Pt2Al (Pnma, no. 62), point defect Ga_Pt (site 1 of 2), 1 out of 16 / r2SCAN / substitutional energy 0.29 eV
Nb4BSi (P4/mcc, no. 124), vanadium substituting for Nb, 1 out of 16 / PBEsol (remark: doubtful: the cells may differ in a second way, such as a distortion that only some of them made, so their differences needn't come from the stated change) / substitutional energy 0.28 eV
HfZrTi2Se8, point defect S_Se (next to 2 Ti and 1 Zr) in a sheet, 1 out of 32 / MACE-MPA-0 (machine-learned potential) / substitutional energy -0.28 eV
Bi8Se3 (C2/m, no. 12), point defect Te_Se (6-fold site), 1 out of 9 / LDA (remark: doubtful: it includes the strain energy of another functional's geometry) / substitutional energy 0.37 eV
SnTe2 (P63mc), S substituting for Te (site 1 of 2), 1 in 16 / MACE-MPA-0 (machine-learned potential) (remark: doubtful: it includes the strain energy of another functional's geometry) / substitutional energy -0.15 eV
Sn2Ge5 (P-1, no. 2), point defect Si_Ge (site 2 of 5), 1 out of 20 / LDA / substitutional energy 0.09 eV
NaBa2Ta3O9 (P-3m1, no. 164), point defect N_O (4-fold site), 1 out of 18 / PBEsol / substitutional energy 2.52 eV
Hf3ZrS5Se3 (P3m1, no. 156), point defect Bi_Hf (site 2 of 3), 1 out of 9 / r²SCAN+D3(BJ)-ATM / substitutional energy 5.23 eV
AlB2-type scandium diboride, point defect Ga_B, 1 out of 16 / LDA (remark: doubtful: it includes the strain energy of another functional's geometry) / substitutional energy 2.31 eV
AuCu3Zn4 (P4/mmm, no. 123), point defect Sn_Zn, 1 out of 16 / r2SCAN / substitutional energy 0.96 eV
Ta2Mo9 (P-1, no. 2), point defect Nb_Ta, 1 out of 6 / r2SCAN / substitutional energy 0.19 eV
LiCNS (Pnma), Se substituting for S, 1 in 16 / r2SCAN (remark: doubtful: the cell isn't fully relaxed) / substitutional energy 0.60 eV
B2 VRu (Pm-3m), Li substituting for V, 1 in 16 / HSE06 / substitutional energy -1.48 eV
PdIn (Pm-3m, no. 221), point defect Fe_Pd, 1 out of 16 / r²SCAN+rVV10 / substitutional energy 1.74 eV
CdGaSbSe (R3m, no. 160), point defect S_Sb, 1 out of 13 / SOGGA11 (remark: doubtful) / substitutional energy 0.23 eV
WSi7C8 (Pm, no. 6), point defect B_C (site 2 of 8), 1 out of 16 / r²SCAN+SOC (remark: doubtful: it includes the strain energy of another functional's geometry) / substitutional energy 1.29 eV
MoOCl4 (I4), F substituting for O, 1 in 4 / rVV10 / substitutional energy -0.28 eV
Sb2Se2Te (R-3m, no. 166), point defect Ru_Sb, 1 out of 14 / HSE06 (remark: doubtful: it includes the strain energy of another functional's geometry) / substitutional energy 0.21 eV
L12 TiIr3, point defect Rh_Ti, 1 out of 8 / LDA (remark: doubtful: it includes the strain energy of another functional's geometry) / substitutional energy 3.30 eV
Hf6RuIn2 (P-62m, no. 189), point defect Ag_In, 1 out of 6 / MACE-MPA-0 (machine-learned potential) / substitutional energy 0.65 eV
In3BN4 (P63mc, no. 186), point defect P_N (site 1 of 2), 1 out of 16 / PBEsol+D3(BJ) (remark: doubtful: it includes the strain energy of another functional's geometry) / substitutional energy 1.75 eV
stannite CuZn2InS4 (I-42m, no. 121), point defect Hg_Zn, 1 out of 8 / LDA (remark: doubtful: it includes the strain energy of another functional's geometry) / substitutional energy 1.41 eV
YPd3Al2 (P63/mmc, no. 194), point defect Zn_Pd (4-fold site), 1 out of 24 / mBEEF (remark: doubtful: it includes the strain energy of another functional's geometry) / substitutional energy 1.60 eV
Hf4O (C2/c, no. 15), point defect W_Hf (14-fold site), 1 out of 24 / HSE06 / substitutional energy 2.26 eV